Relaxed structures from a DFT study of SiH3Cl adsorbed on Si-terminated TaSi2(10-12) precovered with 7.9 Br per nm²

They can include metastable forms and reference structures, such as a clean host or a free molecule. Learned potentials proposed many of the starting structures, and made any amorphous part.

A slab (Br12ClH3Si61Ta27), relaxed in rev-vdW-DF2 with the first 45 atoms held:
104
Lattice="14.3049 0 0 -4.6427 10.6756 0 0 0 27.5" pbc="T T F"
Si 10.787 1.638 6
Si 6.519 2.264 6.038
Si -0.298 5.197 6
Si 9.74 5.822 6.038
Si 2.923 8.755 6
Si -1.344 9.381 6.038
Si 13.721 0.529 6.488
Si 2.636 4.087 6.488
Si 5.857 7.646 6.488
Ta 8.317 0.564 6.88
Si 4.068 1.101 6.86
Ta 11.538 4.123 6.88
Si 7.289 4.66 6.86
Ta 0.454 7.681 6.88
Si 10.509 8.218 6.86
Ta 0.257 3.004 7.31
Ta 3.478 6.563 7.31
Ta 6.698 10.121 7.31
Ta 1.67 0.107 7.74
Ta 4.891 3.665 7.74
Ta 8.112 7.224 7.74
Si 9.069 3.049 7.759
Si -2.015 6.607 7.759
Si 1.205 10.166 7.759
Si 12.182 1.921 8.132
Si 1.098 5.48 8.132
Si 4.319 9.038 8.132
Si 6.761 2.045 8.581
Si 2.493 2.671 8.62
Si 9.981 5.604 8.581
Si 5.714 6.229 8.62
Si -1.103 9.162 8.581
Si 8.935 9.788 8.62
Si 9.695 0.936 9.069
Si -1.389 4.494 9.069
Si 1.831 8.053 9.069
Si 0.042 1.508 9.442
Si 3.263 5.067 9.442
Si 6.483 8.625 9.442
Ta 4.291 0.971 9.461
Ta 7.512 4.53 9.461
Ta 10.733 8.088 9.461
Ta 10.536 3.411 9.891
Ta -0.548 6.97 9.891
Ta 2.672 10.528 9.891
Ta 11.964 0.504 10.342
Si 5.095 3.482 10.341
Ta 0.865 4.084 10.277
Si 8.28 7.013 10.317
Ta 4.074 7.648 10.314
Si -2.824 10.545 10.312
Si 8.148 2.313 10.704
Si 11.411 5.886 10.703
Si 0.249 9.418 10.66
Si 12.802 3.108 11.133
Si 5.922 5.999 11.127
Si 2.687 2.457 11.193
Si 1.718 6.666 11.16
Si 4.951 10.258 11.212
Si 9.111 9.551 11.315
Si 5.678 1.417 11.74
Si 8.916 4.893 11.716
Si -2.21 8.466 11.825
Ta 0.325 1.439 11.945
Ta 3.497 5.009 12.027
Ta 6.714 8.459 11.983
Si 2.325 8.998 12.024
Si 10.311 1.882 12.063
Si -0.692 5.482 12.181
Ta 3.341 0.247 12.341
Ta 9.777 7.286 12.43
Ta 6.507 3.839 12.579
Ta 11.214 4.362 12.798
Ta 0.069 8.003 12.835
Ta 7.917 0.826 12.893
Si 1.138 3.867 12.855
Si 12.339 1.006 12.972
Si 4.368 8.715 12.99
Si 4.116 2.803 13.125
Si 7.398 6.28 13.194
Si -3.648 9.914 13.26
Si 8.858 3.152 13.486
Si 0.996 10.32 13.561
Si 1.698 6.122 13.722
Si 5.001 6.503 13.735
Si -2.205 6.684 13.72
Si -0.98 3.093 13.842
Br 7.138 9.849 14.346
Br 3.284 1.519 14.867
Br 8.816 6.903 15.007
Br 6.229 3.474 15.209
Br 8.508 0.394 15.344
Br 10.16 3.778 15.285
Br 0.509 8.966 15.439
Br -3.705 9.855 15.531
Br 1.822 5.546 15.926
Br -0.647 2.631 16.039
Br -2.021 6.579 16
Br 5.156 6.882 15.984
H 5.924 0.952 17.498
H 4.371 2.787 17.969
Cl 3.292 0.128 18.404
Si 4.878 1.465 18.423
H 5.396 1.549 19.814

A slab (Br12ClH3Si61Ta27), relaxed in rev-vdW-DF2 with the first 45 atoms held:
104
Lattice="14.3049 0 0 -4.6427 10.6756 0 0 0 27.5" pbc="T T F"
Si 10.787 1.638 6
Si 6.519 2.264 6.038
Si -0.298 5.197 6
Si 9.74 5.822 6.038
Si 2.923 8.755 6
Si -1.344 9.381 6.038
Si 13.721 0.529 6.488
Si 2.636 4.087 6.488
Si 5.857 7.646 6.488
Ta 8.317 0.564 6.88
Si 4.068 1.101 6.86
Ta 11.538 4.123 6.88
Si 7.289 4.66 6.86
Ta 0.454 7.681 6.88
Si 10.509 8.218 6.86
Ta 0.257 3.004 7.31
Ta 3.478 6.563 7.31
Ta 6.698 10.121 7.31
Ta 1.67 0.107 7.74
Ta 4.891 3.665 7.74
Ta 8.112 7.224 7.74
Si 9.069 3.049 7.759
Si -2.015 6.607 7.759
Si 1.205 10.166 7.759
Si 12.182 1.921 8.132
Si 1.098 5.48 8.132
Si 4.319 9.038 8.132
Si 6.761 2.045 8.581
Si 2.493 2.671 8.62
Si 9.981 5.604 8.581
Si 5.714 6.229 8.62
Si -1.103 9.162 8.581
Si 8.935 9.788 8.62
Si 9.695 0.936 9.069
Si -1.389 4.494 9.069
Si 1.831 8.053 9.069
Si 0.042 1.508 9.442
Si 3.263 5.067 9.442
Si 6.483 8.625 9.442
Ta 4.291 0.971 9.461
Ta 7.512 4.53 9.461
Ta 10.733 8.088 9.461
Ta 10.536 3.411 9.891
Ta -0.548 6.97 9.891
Ta 2.672 10.528 9.891
Ta 11.951 0.499 10.343
Si 5.083 3.462 10.329
Ta 0.864 4.08 10.272
Si 8.266 7.017 10.305
Ta 4.072 7.639 10.299
Si -2.822 10.552 10.317
Si 8.134 2.304 10.691
Si 11.408 5.873 10.692
Si 0.261 9.447 10.693
Si 12.803 3.092 11.121
Si 5.913 6.005 11.13
Si 2.686 2.448 11.188
Si 1.731 6.684 11.17
Si 4.918 10.213 11.231
Si 9.097 9.56 11.301
Si 5.631 1.347 11.745
Si 8.937 4.916 11.673
Si -2.224 8.469 11.759
Ta 0.327 1.431 11.942
Ta 3.502 5.017 12.026
Ta 6.681 8.438 12.015
Si 10.301 1.839 12.059
Si -0.666 5.446 12.133
Si 2.358 9.019 12.103
Ta 3.304 0.238 12.395
Ta 9.728 7.303 12.416
Ta 6.54 3.802 12.482
Ta 11.231 4.329 12.796
Ta 0.024 7.938 12.794
Ta 7.839 0.921 12.889
Si 1.162 3.902 12.85
Si 12.348 1.037 12.982
Si 4.12 2.799 13.101
Si 7.379 6.212 13.205
Si 4.385 8.941 13.213
Si -3.677 9.899 13.281
Si 8.918 3.197 13.433
Si -2.293 6.659 13.49
Si 1.771 6.218 13.735
Si 4.963 6.578 13.651
Si 0.927 10.198 13.729
Si -0.935 3.116 13.837
Br 7.326 9.782 14.306
Br 3.079 1.656 14.843
Br 6.474 2.575 14.934
Br 8.853 6.886 15.007
Br 4.235 10.52 15.124
Br 10.189 3.751 15.302
Br -1.143 7.524 15.28
Br -3.768 9.909 15.579
Br 1.87 5.562 15.928
Br 5.213 6.724 15.938
Br 0.959 10.062 16.038
Br -0.645 2.716 16.057
H 7.724 4.512 17.273
Si 7.449 5.093 18.614
Cl 8.119 7.054 18.623
H 5.991 5.089 18.9
H 8.194 4.351 19.665

A slab (Br12ClH3Si61Ta27), relaxed in rev-vdW-DF2 with the first 45 atoms held:
104
Lattice="14.3049 0 0 -4.6427 10.6756 0 0 0 27.5" pbc="T T F"
Si 10.787 1.638 6
Si 6.519 2.264 6.038
Si -0.298 5.197 6
Si 9.74 5.822 6.038
Si 2.923 8.755 6
Si -1.344 9.381 6.038
Si 13.721 0.529 6.488
Si 2.636 4.087 6.488
Si 5.857 7.646 6.488
Ta 8.317 0.564 6.88
Si 4.068 1.101 6.86
Ta 11.538 4.123 6.88
Si 7.289 4.66 6.86
Ta 0.454 7.681 6.88
Si 10.509 8.218 6.86
Ta 0.257 3.004 7.31
Ta 3.478 6.563 7.31
Ta 6.698 10.121 7.31
Ta 1.67 0.107 7.74
Ta 4.891 3.665 7.74
Ta 8.112 7.224 7.74
Si 9.069 3.049 7.759
Si -2.015 6.607 7.759
Si 1.205 10.166 7.759
Si 12.182 1.921 8.132
Si 1.098 5.48 8.132
Si 4.319 9.038 8.132
Si 6.761 2.045 8.581
Si 2.493 2.671 8.62
Si 9.981 5.604 8.581
Si 5.714 6.229 8.62
Si -1.103 9.162 8.581
Si 8.935 9.788 8.62
Si 9.695 0.936 9.069
Si -1.389 4.494 9.069
Si 1.831 8.053 9.069
Si 0.042 1.508 9.442
Si 3.263 5.067 9.442
Si 6.483 8.625 9.442
Ta 4.291 0.971 9.461
Ta 7.512 4.53 9.461
Ta 10.733 8.088 9.461
Ta 10.536 3.411 9.891
Ta -0.548 6.97 9.891
Ta 2.672 10.528 9.891
Ta 11.949 0.524 10.282
Si 5.058 3.468 10.315
Ta 0.868 4.08 10.329
Si 8.267 7.002 10.297
Ta 4.094 7.643 10.287
Si -2.818 10.555 10.34
Si 8.182 2.334 10.673
Si 11.343 5.9 10.706
Si 0.303 9.401 10.703
Si 4.929 10.198 11.114
Si 2.64 2.434 11.246
Si 12.783 3.08 11.217
Si 1.714 6.705 11.162
Si 9.12 9.582 11.229
Si 5.915 6.019 11.283
Si 5.663 1.378 11.737
Si 8.877 4.867 11.728
Ta 3.538 5.003 11.946
Si -2.17 8.419 11.914
Ta 0.233 1.378 11.977
Si -0.826 5.455 11.987
Ta 6.726 8.551 11.979
Si 10.33 1.885 12.191
Si 2.598 9.012 12.157
Ta 3.341 0.213 12.389
Ta 6.565 3.767 12.415
Ta 9.749 7.32 12.35
Ta 7.956 0.865 12.751
Si 12.155 0.299 12.895
Ta 11.145 4.492 12.893
Si 4.434 7.513 12.89
Ta 0.184 7.959 12.945
Si 1.244 4.787 12.977
Si 4.175 2.824 13.174
Si 7.425 6.356 13.257
Si -3.754 9.861 13.255
Si 1.044 10.296 13.455
Si 8.831 3.158 13.713
Si 5.166 9.961 13.714
Si 12.346 2.453 13.917
Si 2.393 6.734 13.948
Si -1.408 6.267 14.209
H 9.798 7.726 14.181
Br 0.636 2.766 14.263
Si 10.506 6.263 14.61
H 10.823 4.501 14.698
Br 3.357 1.184 14.9
Br 5.601 3.751 14.937
H -2.443 7.238 14.963
Br 6.866 0.483 15.232
Br 6.987 6.633 15.466
Br -4.057 9.908 15.53
Br -0.08 8.595 15.573
Br 8.832 3.152 16.004
Br 5.336 9.623 15.955
Br 12.217 1.819 16.09
Br -0.679 5.274 16.119
Br 2.961 6.316 16.094
Cl 10.107 6.312 16.627

A slab (Br12ClH3Si61Ta27), relaxed in rev-vdW-DF2 with the first 45 atoms held:
104
Lattice="14.3049 0 0 -4.6427 10.6756 0 0 0 27.5" pbc="T T F"
Si 10.787 1.638 6
Si 6.519 2.264 6.038
Si -0.298 5.197 6
Si 9.74 5.822 6.038
Si 2.923 8.755 6
Si -1.344 9.381 6.038
Si 13.721 0.529 6.488
Si 2.636 4.087 6.488
Si 5.857 7.646 6.488
Ta 8.317 0.564 6.88
Si 4.068 1.101 6.86
Ta 11.538 4.123 6.88
Si 7.289 4.66 6.86
Ta 0.454 7.681 6.88
Si 10.509 8.218 6.86
Ta 0.257 3.004 7.31
Ta 3.478 6.563 7.31
Ta 6.698 10.121 7.31
Ta 1.67 0.107 7.74
Ta 4.891 3.665 7.74
Ta 8.112 7.224 7.74
Si 9.069 3.049 7.759
Si -2.015 6.607 7.759
Si 1.205 10.166 7.759
Si 12.182 1.921 8.132
Si 1.098 5.48 8.132
Si 4.319 9.038 8.132
Si 6.761 2.045 8.581
Si 2.493 2.671 8.62
Si 9.981 5.604 8.581
Si 5.714 6.229 8.62
Si -1.103 9.162 8.581
Si 8.935 9.788 8.62
Si 9.695 0.936 9.069
Si -1.389 4.494 9.069
Si 1.831 8.053 9.069
Si 0.042 1.508 9.442
Si 3.263 5.067 9.442
Si 6.483 8.625 9.442
Ta 4.291 0.971 9.461
Ta 7.512 4.53 9.461
Ta 10.733 8.088 9.461
Ta 10.536 3.411 9.891
Ta -0.548 6.97 9.891
Ta 2.672 10.528 9.891
Ta 11.95 0.518 10.272
Si 5.046 3.454 10.305
Ta 0.853 4.09 10.312
Si 8.262 7 10.317
Ta 4.098 7.62 10.336
Si -2.772 10.573 10.347
Si 8.182 2.313 10.694
Si 11.33 5.883 10.675
Si 0.271 9.432 10.699
Si 2.688 2.427 11.132
Si 4.938 10.21 11.127
Si 12.806 3.106 11.157
Si 1.729 6.68 11.198
Si 9.141 9.566 11.205
Si 5.882 6.006 11.307
Si 5.694 1.335 11.705
Si 8.86 4.907 11.75
Si -2.209 8.465 11.832
Ta 6.766 8.549 11.946
Ta 0.272 1.442 12.03
Ta 3.484 4.883 11.984
Si 2.444 8.989 12.045
Si 10.407 1.889 12.135
Si -0.921 5.462 12.059
Ta 6.508 3.748 12.421
Ta 9.748 7.346 12.394
Ta 3.298 0.248 12.556
Ta 7.991 0.774 12.803
Ta 11.107 4.384 12.789
Si 12.23 0.341 12.851
Ta 0.084 7.939 12.86
Si 1.13 5.162 12.994
Si 4.473 8.141 12.979
Si 4.158 2.69 13.198
Si -3.746 9.931 13.166
Si 7.4 6.331 13.28
Si 8.785 3.109 13.497
Si 0.996 10.279 13.471
Si 12.847 2.659 13.73
Si 1.756 2.955 13.734
Si -2.284 6.649 13.729
Si 5.481 10.231 13.835
Br 3.948 6.259 14.313
Br 9.484 8.721 14.83
Br 5.596 3.351 15.013
Br 0.903 7.554 15.23
Br -1.763 10.43 15.163
Br 6.935 0.244 15.283
Br 9.95 4.009 15.266
Br 7.245 6.356 15.571
Br 12.952 1.999 15.925
Br 1.967 3.281 15.987
Br -2.252 6.603 16.021
Br 5.774 9.842 16.061
Cl 7.814 2.586 17.974
H 10.702 2.354 18.184
Si 9.516 1.946 18.98
H 9.443 0.469 19.117
H 9.521 2.599 20.315

A slab (Br12ClH3Si61Ta27), relaxed in rev-vdW-DF2 with the first 45 atoms held:
104
Lattice="14.3049 0 0 -4.6427 10.6756 0 0 0 27.5" pbc="T T F"
Si 10.787 1.638 6
Si 6.519 2.264 6.038
Si -0.298 5.197 6
Si 9.74 5.822 6.038
Si 2.923 8.755 6
Si -1.344 9.381 6.038
Si 13.721 0.529 6.488
Si 2.636 4.087 6.488
Si 5.857 7.646 6.488
Ta 8.317 0.564 6.88
Si 4.068 1.101 6.86
Ta 11.538 4.123 6.88
Si 7.289 4.66 6.86
Ta 0.454 7.681 6.88
Si 10.509 8.218 6.86
Ta 0.257 3.004 7.31
Ta 3.478 6.563 7.31
Ta 6.698 10.121 7.31
Ta 1.67 0.107 7.74
Ta 4.891 3.665 7.74
Ta 8.112 7.224 7.74
Si 9.069 3.049 7.759
Si -2.015 6.607 7.759
Si 1.205 10.166 7.759
Si 12.182 1.921 8.132
Si 1.098 5.48 8.132
Si 4.319 9.038 8.132
Si 6.761 2.045 8.581
Si 2.493 2.671 8.62
Si 9.981 5.604 8.581
Si 5.714 6.229 8.62
Si -1.103 9.162 8.581
Si 8.935 9.788 8.62
Si 9.695 0.936 9.069
Si -1.389 4.494 9.069
Si 1.831 8.053 9.069
Si 0.042 1.508 9.442
Si 3.263 5.067 9.442
Si 6.483 8.625 9.442
Ta 4.291 0.971 9.461
Ta 7.512 4.53 9.461
Ta 10.733 8.088 9.461
Ta 10.536 3.411 9.891
Ta -0.548 6.97 9.891
Ta 2.672 10.528 9.891
Ta 11.946 0.504 10.307
Si 5.041 3.436 10.309
Ta 0.864 4.064 10.303
Si 8.259 7.031 10.32
Ta 4.093 7.615 10.349
Si -2.778 10.57 10.351
Si 8.175 2.319 10.659
Si 11.354 5.888 10.673
Si 0.311 9.43 10.706
Si 2.732 2.428 11.152
Si 1.706 6.663 11.217
Si 9.148 9.583 11.233
Si 4.902 10.218 11.17
Si 12.816 3.072 11.326
Si 5.887 5.976 11.251
Si 5.66 1.308 11.61
Si 8.882 4.942 11.698
Si -2.215 8.481 11.762
Ta 0.366 1.401 12.022
Ta 3.494 4.894 12.007
Si -0.856 5.48 12.014
Ta 6.72 8.553 11.953
Si 10.454 1.947 12.11
Si 2.442 9.034 12.193
Ta 6.545 3.723 12.416
Ta 9.747 7.34 12.401
Ta 3.402 0.202 12.502
Ta 7.877 0.944 12.826
Ta 11.131 4.492 12.834
Ta 0.037 7.976 12.824
Si 4.438 7.906 12.942
Si 11.926 0.332 12.999
Si 1.16 5.234 13.112
Si 4.144 2.658 13.201
Si -3.675 9.922 13.232
Si 7.351 6.334 13.25
Si 8.91 3.189 13.395
Si 1.795 2.979 13.692
Si -2.269 6.772 13.71
Si 5.16 10.043 13.825
Si 1.119 10.293 13.761
Si 13.516 1.479 14.302
H 6.543 3.901 14.307
H 8.707 0.594 14.436
Br 4.047 6.099 14.376
Br 9.272 8.629 14.728
Si 6.717 2.303 14.768
Br -1.515 3.661 14.838
Br 0.902 6.754 15.039
Br -1.984 10.24 15.031
Br 9.692 4.281 15.248
Br 7.094 6.39 15.558
Cl 4.837 2.378 15.804
H 7.571 2.574 15.957
Br 1.778 3.283 15.987
Br -2.356 6.87 16.037
Br 5.503 9.673 16.043
Br 1.497 9.892 16.02
Br 13.572 0.776 16.444

A slab (Br12ClH3Si61Ta27), relaxed in rev-vdW-DF2 with the first 45 atoms held:
104
Lattice="14.3049 0 0 -4.6427 10.6756 0 0 0 25" pbc="T T F"
Si 10.787 1.638 6
Si 6.519 2.264 6.038
Si -0.298 5.197 6
Si 9.74 5.822 6.038
Si 2.923 8.755 6
Si -1.344 9.381 6.038
Si 13.721 0.529 6.488
Si 2.636 4.087 6.488
Si 5.857 7.646 6.488
Ta 8.317 0.564 6.88
Si 4.068 1.101 6.86
Ta 11.538 4.123 6.88
Si 7.289 4.66 6.86
Ta 0.454 7.681 6.88
Si 10.509 8.218 6.86
Ta 0.257 3.004 7.31
Ta 3.478 6.563 7.31
Ta 6.698 10.121 7.31
Ta 1.67 0.107 7.74
Ta 4.891 3.665 7.74
Ta 8.112 7.224 7.74
Si 9.069 3.049 7.759
Si -2.015 6.607 7.759
Si 1.205 10.166 7.759
Si 12.182 1.921 8.132
Si 1.098 5.48 8.132
Si 4.319 9.038 8.132
Si 6.761 2.045 8.581
Si 2.493 2.671 8.62
Si 9.981 5.604 8.581
Si 5.714 6.229 8.62
Si -1.103 9.162 8.581
Si 8.935 9.788 8.62
Si 9.695 0.936 9.069
Si -1.389 4.494 9.069
Si 1.831 8.053 9.069
Si 0.042 1.508 9.442
Si 3.263 5.067 9.442
Si 6.483 8.625 9.442
Ta 4.291 0.971 9.461
Ta 7.512 4.53 9.461
Ta 10.733 8.088 9.461
Ta 10.536 3.411 9.891
Ta -0.548 6.97 9.891
Ta 2.672 10.528 9.891
Ta 11.937 0.516 10.264
Si 5.043 3.434 10.307
Ta 0.856 4.082 10.293
Si 8.268 7.013 10.304
Ta 4.091 7.616 10.334
Si -2.788 10.568 10.336
Si 8.187 2.298 10.719
Si 11.352 5.897 10.673
Si 0.299 9.436 10.685
Si 2.662 2.412 11.127
Si 12.823 3.114 11.154
Si 1.712 6.667 11.212
Si 9.144 9.58 11.201
Si 4.913 10.221 11.172
Si 5.87 5.982 11.27
Si 5.719 1.321 11.718
Si 8.882 4.938 11.711
Si -2.247 8.492 11.795
Ta 6.757 8.543 11.943
Ta 0.27 1.426 12.011
Ta 3.458 4.873 11.997
Si -0.865 5.475 12.061
Si 10.448 1.916 12.166
Si 2.445 9.019 12.165
Ta 3.381 0.203 12.442
Ta 6.512 3.745 12.402
Ta 9.731 7.363 12.389
Si 12.233 0.349 12.841
Ta 11.138 4.42 12.772
Ta 0.033 7.983 12.801
Ta 8.03 0.842 12.916
Si 4.469 7.991 12.936
Si 4.115 2.64 13.161
Si 1.147 5.361 13.177
Si -3.73 9.964 13.24
Si 7.386 6.296 13.253
Si 8.833 3.214 13.459
Si 1.644 3.068 13.647
Si 12.875 2.679 13.717
Si -2.29 6.71 13.686
Si 1.05 10.306 13.694
Si 5.474 10.092 13.796
Br 4.089 6.142 14.33
Br 9.269 8.677 14.767
H 7.747 1.116 14.88
Br 5.561 3.153 14.967
Br -2.098 10.336 14.989
Br 0.967 6.901 15.068
Br 10.03 4.16 15.215
Br 7.285 6.151 15.549
Br 12.895 1.964 15.912
Br 1.955 3.216 15.927
Br 6.01 9.355 15.919
H 9.949 1.495 16.042
Br -2.289 6.82 15.991
Br 0.983 10.214 16.011
Si 8.545 1.104 16.242
H 3.635 10.487 16.883
Cl 7.691 2.569 17.424
